Computed values

We ran PBEsol on tetragonal BaAlAu2Ga (No. 119) and found that its ρ(300 K) is 30.2 uOhm cm.

We ran PBEsol on full-Heusler HfNi2Sn and found that its ρ(300 K) is 38.5 uOhm cm.

We ran r2SCAN on cubic TiMo3 (No. 225) and found that its ρ(300 K) is 8.6 uOhm cm.

We ran r2SCAN on tetragonal BaAg2PtSi (No. 107) and found that its ρ(300 K) is 60.5 uOhm cm.

When tetragonal Y3Ag2In (No. 123) is calculated with PBEsol, the ρ(300 K) is 44.4 uOhm cm.

We ran r2SCAN on trigonal LaY2NO2 (No. 164) and found that its ρ(300 K) is 19.9 uOhm cm.

We ran PBEsol on 3C-Ag and found that its ρ(300 K) is 1.6 uOhm cm. Measurements on it find a resistivity of 1.6 μΩ cm (300 K).

When tetragonal YHf2Rh3 (No. 123) is calculated with r2SCAN, the ρ(300 K) is 30.7 uOhm cm.

We ran PBEsol on CuAl3 (P21/m) and found that its ρ(300 K) is 6.0 uOhm cm.

We ran PBEsol on ScTiP2 (P4/mmm) and found that its ρ(300 K) is 28.7 uOhm cm.

We ran PBEsol on hexagonal MgLaCu2 (No. 194) and found that its ρ(300 K) is 46.7 uOhm cm.

When monoclinic Ti2NbMo5 (No. 12) is calculated with PBEsol, the ρ(300 K) is 12.0 uOhm cm.

When tetragonal SrZn2InGa (No. 107) is calculated with PBEsol, the ρ(300 K) is 17.6 uOhm cm.

When trigonal HfTaNbC3 (No. 156) ((11-20) biaxial strain, ε = -1.2%) is calculated with PBEsol, the ρ(300 K) is 17.9 uOhm cm.

When monoclinic Co2Al5 (No. 12) is calculated with r2SCAN, the ρ(300 K) is 20.1 uOhm cm.

When hexagonal WN (No. 186) is calculated with PBEsol, the ρ(300 K) is 48.5 uOhm cm.

When orthorhombic TaHfMo2P4 (No. 38) (using the TaNbMo2P4 cell parameters) is calculated with PBEsol, the ρ(300 K) is 25.4 uOhm cm.

When orthorhombic Zr2NiP (No. 38) is calculated with r2SCAN, the ρ(300 K) is 63.6 uOhm cm.

When YCu4Ga (Cmmm) is calculated with PBEsol, the ρ(300 K) is 11.3 uOhm cm.

When tetragonal ordered Ca2Sb0.5As0.5 (No. 123) is calculated with r2SCAN, the ρ(300 K) is 30.9 uOhm cm.

When trigonal ordered Sn0.5Ge0.5 (No. 164) is calculated with PBEsol, the ρ(300 K) is 65.2 uOhm cm.

We ran PBEsol on orthorhombic LiZr3 (No. 63) and found that its ρ(300 K) is 86.5 uOhm cm.

When tetragonal Ni5GaAs (No. 123) is calculated with r2SCAN, the ρ(300 K) is 13.3 uOhm cm.

When Ru2Pt (C2/c) is calculated with PBEsol, the ρ(300 K) is 22.4 uOhm cm.

When cubic ordered Hf0.5Zr0.5W2 (No. 216) is calculated with r2SCAN, the ρ(300 K) is 11.2 uOhm cm.

We ran r2SCAN on Ta2Nb4C3 (P3m1) and found that its ρ(300 K) is 20.6 uOhm cm.

When hexagonal TaNb2C3 (No. 187) (using the TaMo2C3 cell parameters) is calculated with PBEsol, the ρ(300 K) is 41.1 uOhm cm.

We ran PBEsol on monoclinic Ti2Ta4N3 (No. 8) and found that its ρ(300 K) is 27.2 uOhm cm.

We ran PBEsol on tetragonal Mg2Pt (No. 140) (using the Mg2Ni cell parameters) and found that its ρ(300 K) is 8.1 uOhm cm.

When BaAuP (P63/mmc) is calculated with PBEsol (remark: doubtful), the ρ(300 K) is 64.9 uOhm cm.

When orthorhombic ordered W0.5Mo0.5Ru (No. 47) is calculated with PBEsol, the ρ(300 K) is 13.6 uOhm cm.

When BaRhSnGe2 (I4mm) is calculated with PBEsol, the ρ(300 K) is 22.6 uOhm cm.